DFT results

| Crystal | Symmetry | Case | Method | Remark | Isotropic ¹⁷O hyperfine constant A_iso [MHz] | ¹⁷O dipolar hyperfine coupling T (A∥ = a_iso + 2T) [MHz] | Nuclear quadrupole coupling constant of ¹⁷O [MHz] | Spin-up minus spin-down electron count in the atom's Voronoi cell [electrons] |
|---|---|---|---|---|---|---|---|---|
| α-Al2O3 | R-3c | Ge on Al's site next to Mg on Al's site, charge -1, spin 1/2, about C3 symmetry, nucleus: O with 2 Al at 1.83 to 1.84 Å, 1 Ge at 2.02 Å and 1 Mg at 2.11 Å, 2.02 Å from the atom with the most spin, mean of 3 alike | PBEsol on HSE06 geometries | this charge is never the stable one | -54.4 | -9.71 | 3.18 | 0.061 |